{"compound": "AgLaSb2", "space_group": "P4/nmm", "method": "r2SCAN+SOC", "remark": "The undoped crystal's own electrons and holes change the coefficient by 10 μV/K or more up to 10²¹ per cm³ at 300 K, up to 10²¹ at 600 K and up to 10²¹ at 900 K, and the second set's often at heavier doping and lower temperature too. Those values, of which some even have their sign reversed, hang on the overlap, and on giving electrons and holes the same relaxation time. r2SCAN can close a real gap", "intrinsic Seebeck coefficient along the a axis at room temperature [μV/K]": -19, "intrinsic Seebeck coefficient along the a axis at 600 K [μV/K]": -29, "intrinsic Seebeck coefficient along the a axis at 900 K [μV/K]": -31}
{"compound": "FeGeMnTa", "space_group": "F-43m", "method": "HSE06+SOC", "intrinsic S at 600 K [μV/K]": -426, "intrinsic S at 900 K [μV/K]": -299}
{"compound": "BiSe3Te", "space_group": "P21/m", "method": "r2SCAN+SOC", "remark": "The undoped crystal's own electrons and holes change the coefficient by 10 μV/K or more up to 10²¹ per cm³ at 300 K, up to 10²¹ at 600 K and up to 10²¹ at 900 K, and the second set's often at heavier doping and lower temperature too. Those values, of which some even have their sign reversed, hang on the overlap, and on giving electrons and holes the same relaxation time. r2SCAN can close a real gap. HSE06 gives these bands no gap", "Seebeck coefficient S of the undoped material at room temperature along the principal axis of lowest conductivity [μV/K]": -8}
{"compound": "Mo2S2Se4Ti", "space_group": "P3m1", "method": "HSE06+SOC", "intrinsic S at 600 K [μV/K]": 0}
{"compound": "perovskite CaS3Zr", "method": "HSE06+SOC", "intrinsic S at 900 K [μV/K]": -224}
{"compound": "Cd5TeS4", "space_group": "I-4m2", "method": "HSE06+SOC", "intrinsic S at 600 K [μV/K]": -635}
{"compound": "CuSbSr", "space_group": "P63/mmc", "method": "r2SCAN+SOC", "remark": "The undoped crystal's own electrons and holes change the coefficient by 10 μV/K or more up to 10¹⁹ per cm³ at 300 K, up to 10¹⁹ at 600 K and up to 10²⁰ at 900 K, and the second set's often at heavier doping and lower temperature too. Those values hang on the overlap, and on giving electrons and holes the same relaxation time. r2SCAN can close a real gap. HSE06 gives these bands a gap of 0.23 eV", "intrinsic Seebeck coefficient along the a axis at room temperature [μV/K]": 7}
{"compound": "AgP2ScSe6", "space_group": "P-31c", "method": "r2SCAN+SOC", "intrinsic S at 900 K [μV/K]": 7}
{"compound": "As2Ca2Mg", "space_group": "Cmc21", "method": "HSE06+SOC", "undoped c-axis Seebeck coefficient at 900 K [μV/K]": 76}
{"compound": "ordered GeTe0.8Se0.2", "space_group": "C2/m", "method": "r2SCAN+SOC", "remark": "The undoped crystal's own electrons and holes change the coefficient by 10 μV/K or more up to 10¹⁸ per cm³ at 300 K, up to 10¹⁹ at 600 K and up to 10²⁰ at 900 K, and the second set's often at heavier doping and lower temperature too. Those values hang on the gap, and on giving electrons and holes the same relaxation time. r2SCAN usually makes a gap too narrow. HSE06 gives these bands a gap of 0.27 eV", "Seebeck coefficient along the most conductive principal axis at 600 K without doping [μV/K]": 94, "Seebeck coefficient along the most conductive principal axis at 900 K without doping [μV/K]": 58}
{"compound": "Ir2S3", "space_group": "Pbcn", "method": "r2SCAN+SOC", "remark": "The undoped crystal's own electrons and holes change the coefficient by 10 μV/K or more up to 10¹⁸ per cm³ at 900 K, and the second set's often at heavier doping and lower temperature too. Those values hang on the gap, and on giving electrons and holes the same relaxation time. r2SCAN usually makes a gap too narrow", "Seebeck tensor component S_bb at 600 K without doping [μV/K]": 53, "Seebeck tensor component S_bb at 900 K without doping [μV/K]": 21}
{"compound": "YCuOS", "space_group": "P4/nmm", "method": "r2SCAN+SOC", "intrinsic Seebeck coefficient along the a axis at 900 K [μV/K]": -651, "undoped c-axis Seebeck coefficient at 900 K [μV/K]": -890}
{"compound": "ordered Sr3Sb0.5P1.5", "space_group": "P21/m", "method": "HSE06+SOC", "Seebeck coefficient along the most conductive principal axis at 600 K without doping [μV/K]": 224, "intrinsic Seebeck coefficient along the second most conductive axis at 600 K [μV/K]": -1141, "Seebeck coefficient S of the undoped material at 600 K along the principal axis of lowest conductivity [μV/K]": -1131}
{"compound": "CaSiSr", "space_group": "Pnma", "method": "r2SCAN+SOC", "remark": "The undoped crystal's own electrons and holes change the coefficient by 10 μV/K or more up to 10¹⁸ per cm³ at 600 K and up to 10¹⁹ at 900 K, and the second set's often at heavier doping and lower temperature too. Those values, of which some even have their sign reversed, hang on the gap, and on giving electrons and holes the same relaxation time. r2SCAN usually makes a gap too narrow", "intrinsic Seebeck coefficient along the a axis at 900 K [μV/K]": -8}
{"compound": "PoYb", "space_group": "Fm-3m", "method": "HSE06+SOC", "intrinsic S at room temperature [μV/K]": -90, "intrinsic S at 600 K [μV/K]": -86, "intrinsic S at 900 K [μV/K]": -108}
{"compound": "PtTaTe5", "space_group": "Cmcm", "method": "r2SCAN+SOC", "remark": "The undoped crystal's own electrons and holes change the coefficient by 10 μV/K or more up to 10²¹ per cm³ at 300 K, up to 10²¹ at 600 K and up to 10²¹ at 900 K, and the second set's often at heavier doping and lower temperature too. Those values hang on the overlap, and on giving electrons and holes the same relaxation time. r2SCAN can close a real gap", "undoped c-axis Seebeck coefficient at room temperature [μV/K]": -4, "undoped c-axis Seebeck coefficient at 600 K [μV/K]": -8, "undoped c-axis Seebeck coefficient at 900 K [μV/K]": -15}